First-principles data

Q: What does r2SCAN+rVV10 give for zinc blende Al0.67Sc0.33N with Ti on 4.17% of the cation sites and C on 4.17% of the anion sites (stress-free, one quasi-random Al30Sc16Ti2C2N46 cell)?
A: The effective coordination number of N is 3.8, the average bond distance of N to its bonded neighbors is 1.956 Å, the effective coordination number of C is 4.0 and the average bond distance of C to its bonded neighbors is 1.982 Å.

Q: What does r2SCAN+rVV10 give for wurtzite-type GaN with strontium substituted on 12.5% and hafnium on 12.5% of the cation sites (stress-free, one quasi-random Ga36Sr6Hf6N48 cell)?
A: The effective coordination number of N is 3.5 and the average bond distance of N to its bonded neighbors is 1.978 Å.